First-principles data

Crystal & Symmetry & Case & Theory & Remark & Energy of substitution [eV] \\
\hline
β-TaNO & P21/c, no. 14 & substitutional Zr impurity at the Ta site, substituted fraction x = 1/8 & HSE06 hybrid DFT & doubtful: it includes the strain energy of another functional's geometry & 0.92 \\
Cs3RbBr4 & I4/mmm & K substituting for Rb, 1 in 5 & MACE-MPA-0 (machine-learned potential) & - & 0.08 \\
Cu3Au-type Pt3Sn & - & substitutional Cu impurity at the Sn site, substituted fraction x = 1/8 & vdW-DF2 & - & 0.63 \\
MgGeP2 & I-42d & Se substituting for Mg, 1 in 8 & HSE06 hybrid DFT & doubtful: it includes the strain energy of another functional's geometry & 2.94 \\